Computed values

Crystal, Symmetry, Case, Functional, Remark, Result
"aqueous cleavage of the Si-C bond of SiF3-C≡CH (a cluster model of a low-k film, as made or after a plasma) by water", -, "microsolvated by 3 additional waters, in pure water, associative channel", ωB97M-V/C-PCM//B3LYP-D4, "this method missed its lab check; in ωB97M-V/SMD it lies below a neighboring minimum, so is no barrier from that side", Gibbs energy ΔG of transition state 2 (transfer of hydrogen) relative to the infinitely separated reactants at 25 °C 12.9 kJ mol⁻¹
In2O3 (Ia-3) with Sb on 1.56% of the In sites (4.8×10²⁰ cm⁻³), -, "periodic array of neutral dopants, site beside 6 O, at the undoped r2SCAN lattice, no spin-orbit coupling", TASK on r2SCAN geometries, not checked against measurements, "Fermi level position above the CBM (pristine host, same electron density, compensating jellium) 1.119 eV"
alpha-Al2O3, "R-3c, No. 167", "Ni(Al), charge -2, spin 1/2, about C1 symmetry, nucleus: O with 3 Al at 1.77 to 1.87 Å, 2.37 Å from the atom with the most spin", PBEsol on HSE06 geometries, -, a_iso(¹⁷O) -1.53 MHz; ¹⁷O dipolar hyperfine coupling T (A∥ = a_iso + 2T) -1.87 MHz; ¹⁷O quadrupole coupling constant 2.76 MHz; Voronoi spin population of the atom 0.006 electrons
F diffusion along the Σ5 (001) twist grain boundary in fcc Ir, -, -, RPBE, the same calculation in r2SCAN missed its lab check, excess energy of F on a substitutional site over the most favorable F configuration there 0.00 eV; relative stability of the F_Ir–V_Ir pair (energy above the most stable F state there) 0.23 eV; energy of the F interstitial relative to the lowest-energy F configuration there 1.10 eV
the reaction Cu(P(CH3)3)(acac)* → Cu(P(CH3)3)* + acac* on Al-terminated θ-CuAl2(001) precovered with 15.9 Al per nm², -, "1.83 nm² cell, acac: acetylacetonate", harmonic transition-state theory on r2SCAN+rVV10//rev-vdW-DF2, "the same calculation in rev-vdW-DF2 missed its lab check on clean surfaces' barriers; an adsorbed state may be short-lived; the saddle has no imaginary mode on a rigid slab; may be too fast, as any rise to the separated fragments isn't counted", log10 of the forward rate constant in s⁻¹ at 200 °C 11.7; log10 of the forward rate constant in s⁻¹ at 300 °C 12.2; log10 of the forward rate constant in s⁻¹ at 400 °C 12.5
"tetragonal SrTiO3(001) (SrO termination), clean at the outset, carrying 9.9 adsorbed HBr per nm²", -, simulation cell with a 1.21 nm² cross-section parallel to the surface, r2SCAN+rVV10, "a lower structure may exist; a rebuilt layer, which a real surface needn't reach; from a provisional projection", "initial mean ICOHP of intact Sr–O backbonds, surface Sr later bonded to 3 added Br -0.69 eV; mean ICOHP per intact Sr–O back bond in the modified surface, surface Sr carrying 3 added Br -0.65 eV"
amorphous-phase Ga2O3, -, "O atom (bonded to 3 Ga; 2.89 Å from the defect) at an O vacancy holding two H (charge 0; as two H on metals; the missing O was bonded to 3 Ga; nearest metals Ga at 1.6 Å, Ga at 2.0 Å, Ga at 2.1 Å, Ga at 3.0 Å and Ga at 3.6 Å)", DFT-r2SCAN, not checked against measurements; a learned potential made the glass; with the core hole its sign may differ, "O 1s binding energy shift without final-state effects, relative to the O average in the defect-free film -0.30 eV; ΔE_B(O 1s, initial state) with respect to the same site in the defect-free cell -0.02 eV"
"GeH(SiH3)2-H cluster modelling SiGe, with its Ge-H bond oxidized by H2O2 + HF in aqueous solution", -, "3 extra waters included explicitly, relative to the preassociated etchant at 1 M, single-step oxidation path", r2SCAN-D4/SMD//B3LYP-D4, "this method missed its lab check; B3LYP-D4 and ωB97M-V disagree, so the saddle may be misplaced; ωB97M-V's barriers for Ge and SiGe are far above those from measured etch rates", Gibbs energy of activation at 25 °C taken as the largest increase from the reactants or any preceding minimum 80.9 kJ mol⁻¹; log10(k_Eyring/s⁻¹) per bond at 25 °C with 1 mol/L pre-associated etchant -1.4
"Si0.5Ge0.5(100)-(2×1), with one H on each dimer atom", -, "etch step H(g) → H (on its neighbour Si), with the surface's Ge-Si parted (the first reaction of H• near the Ge-Si dimer bond of (*Si)2(*SiH)GeH), near the site: one Si atom starts bonded to H at 1.49, Ge at 2.38, Ge at 2.39, Ge at 2.44 Å, 1.22 nm² cell", RPBE//r2SCAN+rVV10, not checked against measurements; one random arrangement of the alloy, ΔE from the separated reactants to the product -1.15 eV
wurtzite GaN, P63mc, "Mn on Ga's site next to interstitial H, charge +1, spin 2, about Cs symmetry, nucleus: Ga with 4 N at 1.93 to 1.95 Å, 3.32 Å from the atom with the most spin, mean of 2 alike", DFT-HSE06, -, ⁶⁹Ga quadrupole coupling constant -5.58 MHz; EFG asymmetry parameter η 0.89; Voronoi spin population of the atom 0.011 electrons; site-projected net spin of s character (PAW sphere) 0.004 electrons; p-orbital spin population in the atom's PAW sphere 0.006 electrons; atomic d spin population ρ_d (PAW sphere) 0.002 electrons
amorphous In-Zn mixed oxide with a molar In-to-Zn ratio of 1:2, -, "Zn atom (bonded to 4 O; 3.58 Å from the defect) at an O vacancy (charge 0; the missing O was bonded to 2 In and 1 Zn; nearest metals Zn at 1.6 Å, In at 1.7 Å, In at 1.8 Å, In at 3.3 Å and Zn at 3.6 Å)", DFT-r2SCAN, such values missed their lab check; a learned potential made the glass, ⁶⁷Zn quadrupolar coupling constant C_Q -18.1 MHz; EFG asymmetry parameter η 0.53
pseudomorphic Pt film on the bare cubic TaN(100) surface, -, -, r2SCAN+rVV10, "this method missed its lab check on wetting; depends on the slab's thickness, as the crystal is unstable; includes a change of the substrate itself; a soft, vacancy-free slab, unlike the real crystal", "formation energy per atom of monolayer 1 relative to the unstrained bulk metal (negative = wetting) -0.04 eV; layer 2 addition energy per atom, relative to the equilibrium bulk metal 0.52 eV; Δγ for the first monolayer, bulk-metal reference -0.07 J m⁻²"
a shorted capacitor of polar (Pca21) Hf0.5Zr0.5O2 (001) between O-ended IrO2(100) electrodes, -, "8 cation planes thick, ordered alloy, rutile IrO2 strained to fit the film, abrupt single-domain model, polarization counted from cubic fluorite, with 1/2 O removed and 1/2 F added for each outermost cation at its top interface, polarized away from the top interface, planes counted from the interface that the polarization points away from", r2SCAN+rVV10, not checked against measurements, Bader charge averaged over the cations in cation plane 1 2.66 e; Bader charge averaged over the cations in cation plane 2 2.67 e; Bader charge averaged over the cations in cation plane 3 2.67 e; Bader charge averaged over the cations in cation plane 4 2.67 e; Bader charge averaged over the cations in cation plane 5 2.67 e; Bader charge averaged over the cations in cation plane 6 2.67 e
amorphous In-Ga mixed oxide with a molar In-to-Ga ratio of 1:2, -, "O atom (of a hydroxyl; neighbours Ga at 2.01 Å (which has 5 O), In at 2.20 Å (6 O); H at 0.973 Å; 0.97 Å from the defect) at interstitial H (charge -1; as a hydroxyl; nearest metals Ga at 2.4 Å, Ga at 2.6 Å, In at 2.7 Å, Ga at 2.9 Å and In at 2.9 Å)", HSE06 on r2SCAN geometries, "such values missed their lab check; a learned potential made the glass; metals trap two of the electrons, and in HSE06 such forms are almost never as stable as charge +1; includes a lasting rearrangement of the glass", nuclear quadrupole coupling constant C_Q of ¹⁷O -6.66 MHz; EFG asymmetry parameter η 0.30
protonolysis reaction SiF3CH3(g) + HF(g) → SiF4(g) + CH4(g), -, -, ωB97X-D3(BJ), -, Si–F internuclear separation for the new bond in the first-listed product 1.57 Å; Mayer bond order (MBO) of the newly formed Si–F bond in the first product 1.20; partial atomic charge (Hirshfeld) on Si in product 1 0.69 e; H–C internuclear separation for the new bond in the second-listed product 1.10 Å; Mayer's bond order for the new hydrogen-carbon bond in the second-listed product 1.00
a-InGaZnO4 cooled at a rate of 3 × 10¹² K/s, -, "Zn atom (bonded to 4 O; 3.93 Å from the defect) at an O vacancy holding two H (charge 0; as two H on metals; the missing O was bonded to 2 In and 2 Zn; nearest metals In at 2.0 Å, Zn at 2.0 Å, Zn at 2.2 Å, In at 2.7 Å and Ga at 3.3 Å)", DFT-r2SCAN, not checked against measurements; a learned potential made the glass; with the core hole its sign may differ, "Zn 1s binding energy shift without final-state effects, relative to the Zn average in the defect-free film 0.03 eV; ΔE_B(Zn 1s, initial state) with respect to the same site in the defect-free cell -0.22 eV"
wurtzite AlN, P63mc, "Ge on Al's site next to interstitial N, charge +1, spin 1/2, about Cs symmetry, nucleus: N with 1 N at 1.34 Å and 3 Al at 1.85 to 2.22 Å, part of the defect, 1.34 Å from the atom with the most spin", PBEsol on HSE06 geometries, -, a_iso(¹⁴N) 2.56 MHz; ¹⁴N anisotropic hyperfine constant b (A∥ = a + 2b) 15.3 MHz; ¹⁴N NQCC -4.48 MHz; Voronoi spin population of the atom 0.259 electrons
3C-SiC, F-43m, "W on Si's site, net spin 0 μB at charge +2 and 1 μB at charge +1", HISS, such values missed their lab check, "PL band width W(0 K) for electron capture by the +2 state 0.42 eV; PL FWHM (0 K, hole capture, initial charge +1) 0.43 eV"
borosilicate glass with four B to 15 Si (modelled as Si30B8O72), -, "one H2O molecule, at one cell's lowest site, centred 2.54 Å from the nearest atom of the undisturbed glass, closest contact H to O 2.02 Å", rev-vdW-DF2 on r2SCAN+rVV10 geometries, not checked against measurements; the glass is a bond-switching model, energy of solution from the gas phase (negative if energetically favourable) -0.51 eV
YAl, Cmcm, "randomly placed Al vacancies, 6.2 per 100 lattice sites, or 12% of the Al sites", DFT-PBEsol, "even the perfect host changes shape in PBEsol, so it may not keep this structure; many defects may have changed form on relaxing; a cell changed shape, which a film might not allow; not fully relaxed", ρ 3.93 g/cm3; relative volume difference from the pristine crystal with the same number of sites (uncertain by 0.5 percentage points or more) -3.7 %
gaseous Zr(vinyl)(NMe2)3, -, name: tris(dimethylamido)(vinyl)zirconium, G0W0@ωB97X-D3(BJ)//ωB97X-D3(BJ), not checked against measurements, "BE of occupied level 13 (levels counted from the highest, degeneracies grouped) 17.7 eV; BE of occupied level 14 (levels counted from the highest, degeneracies grouped) 19.7 eV; BE of occupied level 15 (levels counted from the highest, degeneracies grouped) 22.8 eV; BE of occupied level 16 (levels counted from the highest, degeneracies grouped) 26.9 eV; BE of occupied level 17 (levels counted from the highest, degeneracies grouped) 35.6 eV"
gas-phase abstraction NbH3Cp2 + O → NbH2Cp2 + OH, -, -, r2SCAN-D4 on a saddle from the learned potential OrbMol-v2, not checked against measurements; DFT didn't confirm this saddle, "relative electronic energy of the TS, triplet path, referenced to infinitely separated reactants -8.5 kJ mol⁻¹"
bare Cu(111), -, "band of the symmetric Si-C stretch of CH3 bonded to Si (one mode per cell) at the reacting site after the step SiMe3(NMe2) → SiMe3* + NMe2*, 0.9 nm² cell", r2SCAN+rVV10, not checked against measurements; the product may have lower forms, infrared band strength per cell for out-of-plane polarisation 6.2 km/mol
an intermediate of the gas-phase protolysis HfI4 + (CH3)2NNH2 → Hf(CH3N(CH3)NH)I3 + HI, -, "singlet, whose only reacting bonds are the old H-N and the new Hf-N", r2SCAN-D4//ωB97X-D3(BJ), not checked against measurements, 298 K enthalpy referenced to the isolated reactants -11.8 kJ mol⁻¹